An O atom (bonded to 1 In, 1 Ga and 2 Zn at 1.85 to 2.32 Å) in amorphous In-Ga-Zn oxide (In:Ga:Zn = 1:3:6) (defect-free, quenched sample 7) was studied in HSE06 on r²SCAN geometries (remark: such values missed their lab check; a learned potential made the glass; the sign means little, as η is near 1), where its ¹⁷O QCC (C_Q) equals 3.31 MHz.